Calculated properties

amorphous In-Ga-Zn oxide (In:Ga:Zn = 1:1:2), O atom (bonded to 1 Ga and 3 Zn; 2.39 Å from the defect) at an O vacancy with one H 2.1 Å away (charge -1; as H on metal; the missing O was bonded to 1 Ga and 3 Zn; the metals nearest to the vacant site are Ga at 1.5 Å, Zn at 1.7 Å, Zn at 1.8 Å, Zn at 2.0 Å and Zn at 3.3 Å); HSE06 on r2SCAN geometries (remark: such values missed their lab check; a learned potential made the glass; it may ionize in a larger cell; metals trap two of the electrons, and in HSE06 such forms are almost never as stable as charge +1); ¹⁷O quadrupolar coupling constant C_Q -2.78 MHz
amorphous In-Ga-Zn oxide (In:Ga:Zn = 1:4:1), O atom (bonded to 1 In and 2 Ga at 1.99 to 2.11 Å), defect-free, quenched sample 8; r2SCAN with semicore states (remark: such values missed their lab check; a learned potential made the glass); ¹⁷O quadrupolar coupling constant C_Q 3.40 MHz
amorphous In-Zn mixed oxide with a molar In-to-Zn ratio of 2:1, O atom (bonded to 2 In and 2 Zn; 3.34 Å from the defect) at interstitial H (charge -1; as H on metal; nearest metals Zn at 1.7 Å, In at 1.9 Å, Zn at 2.8 Å, Zn at 3.0 Å and Zn at 3.4 Å); r²SCAN (remark: such values missed their lab check; a learned potential made the glass; usually not the lowest form at this charge; includes a lasting rearrangement of the glass); ¹⁷O quadrupolar coupling constant C_Q 4.72 MHz; η (EFG) 0.40
amorphous Ga-Zn mixed oxide with a molar Ga-to-Zn ratio of 1:5, O atom (bonded to 4 Zn; 3.20 Å from the defect) at an O vacancy (charge +2; the missing O was bonded to 1 Ga and 3 Zn; nearest metals Zn at 2.0 Å, Zn at 2.4 Å, Zn at 2.6 Å, Ga at 2.6 Å and Zn at 3.0 Å); LAK on r2SCAN geometries (remark: such values missed their lab check; a learned potential made the glass); ¹⁷O quadrupolar coupling constant C_Q 2.26 MHz
amorphous In-Zn mixed oxide with a molar In-to-Zn ratio of 1:2, O atom (neighbours In at 2.10 Å (which has 6 O), In at 2.16 Å (5 O), In at 2.17 Å (6 O); 3.9 Å from the defect) at an O vacancy holding one H (charge -1; as H on metal; the missing O was bonded to 1 In and 3 Zn; nearest metals Zn at 1.9 Å, Zn at 2.1 Å, In at 2.3 Å, Zn at 2.4 Å and Zn at 2.8 Å); r²SCAN (remark: such values missed their lab check; a learned potential made the glass; it may ionize in a larger cell; metals trap two of the electrons, and in HSE06 such forms are almost never as stable as charge +1; the sign means little, as η is near 1); ¹⁷O quadrupolar coupling constant C_Q -3.54 MHz; η (EFG) 0.93
In-Ga-Zn oxide (amorphous, 2:3:1 metal atomic ratio), O atom (bonded to 2 Ga and 1 Zn; 3.80 Å from the defect) at an O vacancy (charge 0; the missing O was bonded to 2 Ga and 1 Zn; nearest metals Ga at 0.9 Å, Ga at 2.0 Å, Zn at 2.2 Å, Zn at 2.9 Å and Ga at 3.2 Å); LAK on r2SCAN geometries (remark: such values missed their lab check; a learned potential made the glass; includes a lasting rearrangement of the glass); ¹⁷O quadrupolar coupling constant C_Q 4.02 MHz
In-Ga-Zn oxide (amorphous, 1:1:4 metal atomic ratio), O atom (bonded to 1 In, 1 Ga and 1 Zn; to 1 In, 1 Ga and 2 Zn without the defect; 3.95 Å from the defect) at an O vacancy holding one H (charge -1; as H on metal; the missing O was bonded to 2 Ga and 2 Zn; nearest metals Zn at 1.3 Å, Ga at 1.9 Å, Ga at 2.4 Å, Zn at 2.5 Å and Zn at 2.9 Å); HSE06 on r2SCAN geometries (remark: such values missed their lab check; a learned potential made the glass; metals trap two of the electrons, and in HSE06 such forms are almost never as stable as charge +1); ¹⁷O quadrupolar coupling constant C_Q 5.99 MHz
amorphous In-Zn oxide (In:Zn = 5:1), O atom (neighbours Zn at 2.12 Å (which has 5 O), In at 2.13 Å (5 O), In at 2.14 Å (5 O), In at 2.21 Å (5 O); 2.67 Å from the defect) at interstitial H (charge -1; as H on metal; nearest metals In at 1.9 Å, In at 1.9 Å, In at 3.2 Å, In at 3.2 Å and In at 3.5 Å); HSE06 on r2SCAN geometries (remark: such values missed their lab check; a learned potential made the glass; usually not the lowest form at this charge; includes a lasting rearrangement of the glass); ¹⁷O quadrupolar coupling constant C_Q 3.00 MHz; η (EFG) 0.49
amorphous In-Ga mixed oxide with a molar In-to-Ga ratio of 2:1, O atom (bonded to 3 Ga; 2.66 Å from the defect) at an O vacancy holding two H (charge +2; as one H on metal and a hydroxyl; the missing O was bonded to 2 In and 2 Ga; nearest metals Ga at 1.8 Å, Ga at 1.9 Å, In at 2.7 Å, In at 3.2 Å and Ga at 3.5 Å); LAK on r2SCAN geometries (remark: such values missed their lab check; a learned potential made the glass; includes a lasting rearrangement of the glass); ¹⁷O quadrupolar coupling constant C_Q 5.10 MHz
In-Ga-Zn oxide (amorphous, 3:1:1 metal atomic ratio), O atom (bonded to 2 In and 2 Ga; 3.02 Å from the defect) at an O vacancy with one H 4.0 Å away (charge -1; as H on metal; the missing O was bonded to 2 In and 2 Zn; the metals nearest to the vacant site are Ga at 1.6 Å, In at 1.6 Å, Zn at 2.1 Å, Ga at 3.2 Å and Zn at 3.4 Å); HSE06 on r2SCAN geometries (remark: such values missed their lab check; a learned potential made the glass; it may ionize in a larger cell; metals trap two of the electrons, and in HSE06 such forms are almost never as stable as charge +1); ¹⁷O quadrupolar coupling constant C_Q 3.61 MHz
In-Ga-Zn oxide (amorphous, 2:1:1 metal atomic ratio), O atom (bonded to 2 In and 1 Ga; 3.38 Å from the defect) at an O vacancy with one H 2.6 Å away (charge -1; as H on metal; the missing O was bonded to 3 In; the metals nearest to the vacant site are In at 1.7 Å, In at 1.8 Å, In at 2.3 Å, In at 3.1 Å and Ga at 3.4 Å); LAK on r2SCAN geometries (remark: such values missed their lab check; a learned potential made the glass; it may ionize in a larger cell; metals trap two of the electrons, and in HSE06 such forms are almost never as stable as charge +1); ¹⁷O quadrupolar coupling constant C_Q 4.54 MHz
In-Ga-Zn oxide (amorphous, 3:2:1 metal atomic ratio), O atom (bonded to 3 In and 1 Ga; 2.83 Å from the defect) at an O vacancy holding one H (charge +1; as H on metal; the missing O was bonded to 2 In and 1 Ga; nearest metals Ga at 1.8 Å, In at 2.2 Å, In at 2.3 Å, In at 3.6 Å and Ga at 3.7 Å); LAK on r2SCAN geometries (remark: such values missed their lab check; a learned potential made the glass); ¹⁷O quadrupolar coupling constant C_Q -2.39 MHz